First-principles data

* Na14Cd3Sb4O20 (P1): r2SCAN deinsertion voltage for the most easily removed sodium atom 1.71 V, partial atomic volume of the most easily extracted sodium atom 11.5 Å³, binding energy E_b of the least strongly bound sodium atom 1.71 eV, onset potential for sodium extraction 1.71 V
* Maddrell's salt (sodium metaphosphate) (P2_1/c, monoclinic): r2SCAN deinsertion voltage for the most easily removed sodium atom 5.98 V, partial atomic volume of the most easily extracted sodium atom 1.9 Å³, binding energy E_b of the least strongly bound sodium atom 5.98 eV, change in total magnetization of the cell upon extraction of one sodium atom 1 Bohr magnetons, onset potential for sodium extraction 5.98 V